| compound | symmetry | case | method | remark | specific surface energy [J/m²] |
|---|---|---|---|---|---|
| (010) NiCoSi$_{2}$ surface | Pmc2$_{1}$, No. 26 | 5.8 Å thick film | DFT-r2SCAN | doubtful: it includes the strain energy of another functional's geometry | 3.22 |
| (11$\bar{2}$0) NiAs-type CrSb surface | P6$_{3}$/mmc, No. 194 | 7.9 Å thick film | DFT-PBEsol | - | 1.28 |